Computed values

Calculations on gaseous Fe(C4H6)(CO)⁺ (cation of: (butadiene)(carbonyl)iron) with ωB97M-V//ωB97X-D3(BJ) yield a spin multiplicity of the ground state of 4.

With ωB97M-V//ωB97X-D3(BJ), we obtain for the gas-phase fragmentation of precursor ion [SeCl(NH2)]⁻ (a loose complex) to product ion [Se(NH2)]⁻ by neutral loss of Cl (remark: not checked against measurements) a fragmentation energy at 0 K of 3.00 eV.

Calculations on MoCl5 adsorbed on a full inhibitor layer of ethanethiol (bound by EtSH → C2H5S* + ½ H2; 6.1 per nm²), less one molecule per cell, on clean W(110) (surface cell area 1.48 nm²) with transition-state theory on rev-vdW-DF2//r²SCAN+rVV10 (remark: not checked against measurements; the inhibitors move aside, over an unknown barrier; with estimated vibrations) yield a kB T² d ln k_des/dT for molecular desorption at 400 °C of 3.74 eV, a log10[k_des,mol (s⁻¹)] at 250 °C of -17.4, a log10[k_des,mol (s⁻¹)] at 400 °C of -9.3 and a log10[k_des,mol (s⁻¹)] at 550 °C of -4.2.

With HSE06 on r²SCAN+rVV10 geometries, we obtain for a slab model of the orthorhombic Pca21 ZrO2 (101) surface (free-standing, 6 cation layers) (polar c axis, F⁻ adsorption on the positive face and F-for-O substitution on the negative face, 1 of each per 37 Å² surface cell) (remark: not checked against measurements; the k-mesh can miss a band edge) an ionisation energy of the positively polarised face of 7.45 eV, an ionization potential of the negatively polarized surface of 8.25 eV, an electron affinity (positive polarization face) of 2.26 eV, an electron affinity of the negative polar surface of 3.06 eV and a calculated bandgap (counting any surface states) of 5.19 eV.

Calculations on the arsenic–vacancy pair in cubic diamond (carbon) (charge +1, spin 1, about D3d symmetry, nucleus: C with 4 C at 1.51 to 1.56 Å, 1.51 Å from the atom with the most spin, mean of 12 alike) with DD-PBE0 on HSE06 geometries yield a ¹³C isotropic hyperfine parameter a_iso of -2.44 MHz, a b(¹³C) (where A∥ = a + 2b) of 0.98 MHz and a spin density integrated over the atom's Voronoi cell of 0.010 electrons.

With DFT-HSE06, we obtain for Ca migration by the vacancy mechanism in wurtzite AlN [P63mc] (path: the lowest for long-range travel within one plane, on Al's site, paired with a vacancy of Al, charge -4) (remark: the pair may not be bound; not checked against measurements) a lowest eigenvalue of the saddle-point elastic dipole tensor relative to the orientation-averaged ground state (positive for lattice expansion) of -12.8 eV, an intermediate principal value of the saddle-point elastic dipole tensor relative to the orientation-averaged ground state (positive = expansive) of 0.5 eV and a largest principal value of the saddle-point elastic dipole tensor relative to the orientationally averaged ground-state dipole tensor (positive for lattice expansion) of 6.1 eV.

Calculations on arsenic at a substitutional site neighboring fluorine in an interstitial position in silicon-I (charge +1, spin 1/2, about Cs symmetry, nucleus: Si with 4 Si at 2.32 to 2.35 Å, 2.32 Å from the atom with the most spin, mean of 2 alike) with DFT-HSE06 (remark: this charge is never the stable one; probably depends on the cell's size) yield a spin density integrated over the atom's Voronoi cell of 0.040 electrons, a site-projected net spin of s character (PAW sphere) of 0.004 electrons, a net p-electron spin within the atom's projector augmented-wave sphere of 0.006 electrons and a d-projected spin magnetization within the atom's PAW sphere of 0.003 electrons.

Calculations on an O atom (bonded to 3 In; 3.94 Å from the defect) at interstitial H (charge -1; as H on metal; nearest metals In at 1.7 Å, Zn at 2.3 Å, Ga at 3.0 Å, In at 3.4 Å and In at 3.4 Å) in a-InGaZnO (In:Ga:Zn = 2:1:1) with DFT-r2SCAN (remark: not checked against measurements; a learned potential made the glass; usually not the lowest form at this charge; without the cell's charged background, about 0.2 eV higher per unit of positive charge; with the core hole its sign may differ) yield an O 1s XPS binding energy shift (initial-state approximation) referenced to the mean of all O sites in the defect-free film of -0.76 eV and an initial-state oxygen 1s core-electron binding energy minus that of the same atom without the defect of -0.10 eV.